Computed values

According to PET-OMat-S (machine-learned potential), intermetallic MnBi in P63/mmc, No. 194 (-1.5% biaxial strain in the (11-20) plane) has an energy relative to the unstrained cell of 3.173 meV/atom and a mean in-plane stress, positive in tension of -1.569 GPa.